## TiCo5 (space group F-43m)
DFT-PBEsol results
remark: doubtful
elastic stiffness constant C44: 111.5 GPa
largest local spin magnetic moment μ_spin: 1.677 Bohr magnetons
νH: 0.298
polycrystalline P-wave velocity: 6.399 km s⁻¹
transverse sound velocity vt of the polycrystalline aggregate: 3.435 km s⁻¹
Debye temperature derived from elastic moduli: 507.5 K

## V3GaC2 (space group P6_3/mmc)
PET-OMat-S (machine-learned potential) results
elastic stiffness constant C44: 151.7 GPa
νH: 0.209
polycrystalline P-wave velocity: 7.543 km s⁻¹
transverse sound velocity vt of the polycrystalline aggregate: 4.574 km s⁻¹
Debye temperature derived from elastic moduli: 675.2 K

## AgVF6 (space group R-3)
PET-MAD-S 1.6+D3(BJ) (machine-learned potential) results
elastic stiffness constant C44: 11.47 GPa
νH: 0.348
polycrystalline P-wave velocity: 2.874 km s⁻¹
transverse sound velocity vt of the polycrystalline aggregate: 1.388 km s⁻¹
Debye temperature derived from elastic moduli: 195.6 K

## TlUF6 (space group R-3)
SevenNet-0 (machine-learned potential) results
elastic stiffness constant C44: 3.13 GPa
νH: 0.332
polycrystalline P-wave velocity: 1.843 km s⁻¹
transverse sound velocity vt of the polycrystalline aggregate: 0.924 km s⁻¹
Debye temperature derived from elastic moduli: 115.9 K

## In4B2Sb3As3 (space group P-4m2)
PET-MAD-S 1.6 (machine-learned potential) results
elastic stiffness constant C44: 35.29 GPa
νH: 0.304
Vickers hardness (empirical model): 4.277 GPa
polycrystalline P-wave velocity: 4.162 km s⁻¹
transverse sound velocity vt of the polycrystalline aggregate: 2.210 km s⁻¹
Debye temperature derived from elastic moduli: 249.6 K

## Mn12Ge5 (space group R32)
PET-OMat-S (machine-learned potential) results
elastic stiffness constant C44: 49.25 GPa
νH: 0.252
polycrystalline P-wave velocity: 4.473 km s⁻¹
transverse sound velocity vt of the polycrystalline aggregate: 2.576 km s⁻¹
Debye temperature derived from elastic moduli: 366.2 K

## Pt2AgIn4 (space group R-3m), on the lattice of Ni2AgIn4
MACE-MPA-0 (machine-learned potential) results
elastic stiffness constant C44: 30.76 GPa
νH: 0.444

## LaGdNi4Ga2 (space group P-6m2)
PET-OMat-S (machine-learned potential) results
elastic stiffness constant C44: 22.34 GPa
νH: 0.316
polycrystalline P-wave velocity: 3.978 km s⁻¹
transverse sound velocity vt of the polycrystalline aggregate: 2.063 km s⁻¹
Debye temperature derived from elastic moduli: 264.1 K

## Zn9Ni2Au (space group P4/mmm)
MACE-MPA-0 (machine-learned potential) results
elastic stiffness constant C44: 40.38 GPa
νH: 0.355
polycrystalline P-wave velocity: 4.035 km s⁻¹
transverse sound velocity vt of the polycrystalline aggregate: 1.912 km s⁻¹
Debye temperature derived from elastic moduli: 266.6 K

## Cd2SSe (space group P3m1)
Stillinger-Weber (force field) results
elastic stiffness constant C44: 33.44 GPa
νH: 0.240
polycrystalline P-wave velocity: 4.448 km s⁻¹
transverse sound velocity vt of the polycrystalline aggregate: 2.601 km s⁻¹
Debye temperature derived from elastic moduli: 289.1 K

## Ag2PdAuSn2 (space group P4/nmm)
PET-OMat-S (machine-learned potential) results
elastic stiffness constant C44: 8.66 GPa
νH: 0.415
polycrystalline P-wave velocity: 3.105 km s⁻¹
transverse sound velocity vt of the polycrystalline aggregate: 1.181 km s⁻¹
Debye temperature derived from elastic moduli: 146.7 K

## W2Cr3N5 (space group P-6m2)
PET-OMat-S (machine-learned potential) results
elastic stiffness constant C44: 68.24 GPa
νH: 0.219
polycrystalline P-wave velocity: 5.847 km s⁻¹
transverse sound velocity vt of the polycrystalline aggregate: 3.507 km s⁻¹
Debye temperature derived from elastic moduli: 549.9 K

## ScSiTe3 (space group P-31m)
PET-OMAD-S+D3(BJ) (machine-learned potential) results
elastic stiffness constant C44: 22.23 GPa
νH: 0.242

## Pd2Pt3Ni2 (space group I4mm)
EAM (force field) results
elastic stiffness constant C44: 85.08 GPa
νH: 0.375
polycrystalline P-wave velocity: 4.298 km s⁻¹
transverse sound velocity vt of the polycrystalline aggregate: 1.922 km s⁻¹
Debye temperature derived from elastic moduli: 269.9 K

## YSc2S3 (space group P-3m1)
MACE-MPA-0 (machine-learned potential) results
elastic stiffness constant C44: 80.02 GPa
νH: 0.260
polycrystalline P-wave velocity: 6.389 km s⁻¹
transverse sound velocity vt of the polycrystalline aggregate: 3.638 km s⁻¹
Debye temperature derived from elastic moduli: 452.4 K

## Fe5RhPd2 (space group I4/mmm)
MACE-MPA-0 (machine-learned potential) results
elastic stiffness constant C44: 98.18 GPa
νH: 0.358
polycrystalline P-wave velocity: 5.104 km s⁻¹
transverse sound velocity vt of the polycrystalline aggregate: 2.398 km s⁻¹
Debye temperature derived from elastic moduli: 337.9 K